1. tetragonal PbTiO3 (P4mm, #99), Rh_{Pb}: DD-RSH-CAM (remark: less sure for a partly filled d or f shell; a charge may not be stable) (+2/+1) thermodynamic transition level above the valence band edge 0.01 eV, (+2/+1) thermodynamic transition level below the conduction band edge 3.85 eV
2. zinc blende ZnSe, Ag_{Zn}, lowest-energy configuration for each charge state: r²SCAN (remark: not checked against measurements) (0/−1) thermodynamic transition level above the valence band edge 0.27 eV, shift per unit pressure of the (0/-1) defect level measured from the valence band edge, ET − EV 2 meV/GPa, pressure coefficient of EC − ε(0/-1) 64 meV/GPa; vs expt.: ZnSe (F-43m): defect level above the valence band 431 meV (for Ag, acceptor, approximate value, unstrained ZnSe)
3. zinc-blende ZnS (F-43m), interstitial P: G₀W₀@r²SCAN + r²SCAN relaxation energies (remark: a lower state may be missing; an unsure finite-size correction; a charge may not be stable; the host's gap may be too narrow; not converged with the cell's size; not checked against measurements) (+3/+2) thermodynamic transition level above the valence band edge 0.76 eV
4. rhombohedral YOF, Ni_{Y}: DD-RSH-CAM (remark: less sure for a partly filled d or f shell; the host's gap may be too wide; this method missed its lab check) (0/−1) thermodynamic transition level above the valence band edge 2.78 eV, (0/−1) thermodynamic transition level below the conduction band edge 5.75 eV, (−1/−2) thermodynamic transition level above the valence band edge 7.14 eV, (−1/−2) thermodynamic transition level below the conduction band edge 1.38 eV
5. HfZrO4 (Cmmm, #65), Pt_{Zr}: r²SCAN with HSE06 band edges (remark: spin-orbit coupling matters here, and is left out; less sure for a partly filled d or f shell; the host's gap may be too narrow) (+2/+1) thermodynamic transition level above the valence band edge 0.59 eV, (+2/+1) thermodynamic transition level below the conduction band edge 4.71 eV, (+1/0) thermodynamic transition level above the valence band edge 1.06 eV, (+1/0) thermodynamic transition level below the conduction band edge 4.24 eV, (−2/−4) thermodynamic transition level above the valence band edge 3.79 eV, (−2/−4) thermodynamic transition level below the conduction band edge 1.50 eV
6. added Zr atom in a-SiCN:H (H content 39 at.%), energetically preferred site of each cell, arithmetic mean over cells: PBEsol on r²SCAN geometries (remark: not checked against measurements; the glass is a bond-switching model; this method may prefer other sites) (+2/+1) thermodynamic transition level above the valence band edge 0.67 eV, (+1/0) thermodynamic transition level above the valence band edge 1.08 eV
7. added Ti atom in a-SiCN:H (H content 39 at.%), energetically preferred site of each cell, arithmetic mean over cells: r²SCAN+rVV10 on r²SCAN geometries (remark: not checked against measurements; the glass is a bond-switching model) (+2/+1) thermodynamic transition level above the valence band edge 0.49 eV, (+1/0) thermodynamic transition level above the valence band edge 1.94 eV
8. MgAl2O4 spinel (Fd-3m), Ag on Mg's site: DD-RSH-CAM (remark: less sure for a partly filled d or f shell; the host's gap may be too wide; this method missed its lab check) (+2/+1) thermodynamic transition level above the valence band edge 1.71 eV, (+2/+1) thermodynamic transition level below the conduction band edge 7.53 eV, (+1/0) thermodynamic transition level above the valence band edge 2.29 eV, (+1/0) thermodynamic transition level below the conduction band edge 6.94 eV, (0/−1) thermodynamic transition level above the valence band edge 3.81 eV, (0/−1) thermodynamic transition level below the conduction band edge 5.42 eV
9. MgZnSe2 (P-4m2, #115), Re_{Mg}, chemically ordered alloy: r²SCAN+rVV10 with HSE06 band edges (remark: spin-orbit coupling matters here, and is left out; less sure for a partly filled d or f shell; a charge may not be stable; an unsure finite-size correction; the host's gap may be too narrow) (+3/+2) thermodynamic transition level above the valence band edge 0.28 eV, (+3/+2) thermodynamic transition level below the conduction band edge 2.66 eV
10. β-Si3N4, H_{i}–Si_{N} center, nitrogen site having 3 silicon neighbours, mean distance 1.74 Å, excess of spin-up over spin-down worth 0 μB at charge +2 and 1 μB at charge +1, charge +2 relaxed to a metastable form: HISS (remark: one charge is never the lowest (negative U); the pair isn't bound at some charges; this method missed its lab check) (+2/+1) thermodynamic transition level above the valence band edge 1.92 eV, (+2/+1) thermodynamic transition level below the conduction band edge 4.71 eV
11. isolated Ni adatom on a freestanding 2H-phase MoS2 monolayer biaxially stretched by 4%: r²SCAN+rVV10 (remark: such values missed their lab check) (+1/0) thermodynamic transition level above the valence band edge -0.22 eV, (+1/0) thermodynamic transition level below the conduction band edge 1.10 eV, defect level ε(+1/0) with respect to the vacuum level -6.12 eV
12. wurtzite AlN (P6_3mc, #186), Ti_{Al}, spin-polarized, total moment 0 μB at charge state +1 and 1 μB at charge state 0: r²SCAN (remark: this method missed its lab check) (+1/0) thermodynamic transition level above the valence band edge 3.24 eV, (+1/0) thermodynamic transition level below the conduction band edge 1.67 eV
13. rutile TiO2, Ga_{Ti}, spin-polarized, total moment 1 μB at charge state 0 and 0 μB at charge state -1: HSE (remark: depends on the cell's size; the host itself traps this carrier about as well) (0/−1) thermodynamic transition level above the valence band edge 0.32 eV, (0/−1) thermodynamic transition level below the conduction band edge 3.10 eV
14. rock-salt PbSe (Fm-3m), Sn on Se's site: r²SCAN+rVV10 with HSE06 band edges (remark: spin-orbit coupling matters here, and is left out; a lower state may be missing; a charge may not be stable; this method missed its lab check) (0/−1) thermodynamic transition level above the valence band edge 0.30 eV, (0/−1) thermodynamic transition level below the conduction band edge 0.42 eV, (−1/−2) thermodynamic transition level above the valence band edge 0.31 eV, (−1/−2) thermodynamic transition level below the conduction band edge 0.41 eV
15. an extra Mn atom in amorphous Al2O3, mean over cells' lowest sites: HSE06 on r²SCAN geometries (remark: not checked against measurements; a learned potential made the glass) (+3/+2) thermodynamic transition level above the valence band edge 1.10 eV
16. stibnite (Sb2S3), Ge_{S}, 4c site, 3-fold coordinated by antimony, average site–Sb distance 2.75 Å: r²SCAN+rVV10 with HSE06 band edges (+4/+2) thermodynamic transition level above the valence band edge 0.68 eV, (+4/+2) thermodynamic transition level below the conduction band edge 1.14 eV, (+2/0) thermodynamic transition level above the valence band edge 0.95 eV, (+2/0) thermodynamic transition level below the conduction band edge 0.88 eV, (0/−2) thermodynamic transition level above the valence band edge 1.25 eV, (0/−2) thermodynamic transition level below the conduction band edge 0.58 eV